First-principles data

cadmium diiodide in P-3m1, #164
functional: PBE
total magnetic moment per atom: 0.00 Bohr magnetons per atom

Mn2Zr6N7 in P4/mmm
functional: r2SCAN
total magnetic moment per atom: 0.00 Bohr magnetons per atom

Na2Mg(SO3)2·2H2O in P-1, #2
functional: r2SCAN+rVV10
total magnetic moment per atom: 0.00 Bohr magnetons per atom

As4 Au7 Rb2 in C2, #5
functional: PBE
total magnetic moment per atom: 0.00 Bohr magnetons per atom

GdB2 in P6/mmm
functional: r2SCAN
total magnetic moment per atom: 2.46 Bohr magnetons per atom

lithium zinc nitride in I-4, #82
functional: r2SCAN
total magnetic moment per atom: 0.00 Bohr magnetons per atom

bismuth orthophosphate in I-42m, #121
functional: r2SCAN
total magnetic moment per atom: 0.00 Bohr magnetons per atom

Ba2 O6 Sr1 Te1 in C2/m, #12
functional: HSEsol
total magnetic moment per atom: 0.00 Bohr magnetons per atom

anti-Ruddlesden-Popper Sr4Sb2O in I4/mmm
functional: r2SCAN+rVV10
total magnetic moment per atom: 0.00 Bohr magnetons per atom

As2 B1 Na2 Re2 in I4/mmm, #139
functional: r2SCAN
total magnetic moment per atom: 0.07 Bohr magnetons per atom

Cs1 Ga1 Se1 Te1 in Immm, #71
functional: r2SCAN
total magnetic moment per atom: 0.00 Bohr magnetons per atom

PbF3 in P1
functional: r2SCAN
total magnetic moment per atom: 0.00 Bohr magnetons per atom